First-principles data

[PBEsol] Ni-Cu compound NiCu2 [Immm], (1 0 0) facet, 3.7 Å film: net magnetic moment μ = 0.2 μB/atom
[HSE06@PBE] 1T-SnSe2: calculated bandgap = 0.9 eV [measured: band gap = 1.0 eV (n-type)]
[SCAN] In5AlN4AsP [Cm] (remark: doubtful: it includes the strain energy of another functional's geometry): enthalpy of formation = -0.2 eV/atom
[PBEsol] HfTi2N3 [P2/m], neutral Ti vacancy (site 1 of 3), 24-atom cell, from the pure elements (remark: doubtful: it includes the strain energy of another functional's geometry): formation energy = 3.1 eV
[PBE] hafnium titanium vanadium oxide HfTiV2O8 [Pm]: largest local spin magnetic moment μ_spin = 0.703 μ_B, alloy formation enthalpy from the P21/m parent compounds TiVO4 and HfVO4 = 5.971 meV atom⁻¹
[PBEsol] Ag2Bi2TeSCl4 [Amm2]: density = 6.091 g cm⁻³, average nearest-neighbor distance = 2.671 Å, lattice parameter along the a axis = 8.714 Å, unit-cell parameter b = 4.100 Å, unit-cell parameter c = 14.27 Å, avg. distance from S to its 4 NNs = 2.545 Å
[PET-OMat-S+D3(BJ) (machine-learned potential)] BiSb5Se3Te6 [P1], neutral antisite Te on the Sb sublattice (site 2 of 5), 30-atom cell, from the pure elements: formation energy = 0.8 eV
[PBEsol] chalcostibite CuSbS2(1 0 0) slab, 15.0 Å film: calculated bandgap = 0.2 eV [measured: CuSbS2 (Pnma): band gap = 1.5 eV (direct, p-type)]
[PBE] Ti2CN(11-20) slab [R-3m], 4.5 Å film: WF = 3.8 eV
[PBE+D3(BJ)] Nb3WS4Te4 [R3m]: average volume per atom = 22 Å3/atom
[LDA] Nb3Te4 [P63/m], (0001) surface, 9.1 Å film (remark: doubtful: it includes the strain energy of another functional's geometry): surface formation energy = 1.1 J/m²
[PBEsol] TiTaC [Imma], neutral Ta interstitial, 24-atom cell: DOS within ~0.4 eV of EF = 0.565 states/eV per atom